AlGa₂B₂P₅ in Cm, monoclinic by PBEsol (remark: without LO-TO splitting) => highest zone-center phonon 708 cm⁻¹
Pd₄W in I4/m, tetragonal, (0 0 1) surface, 3.8 Å thick by r²SCAN+SOC => work function 5.01 eV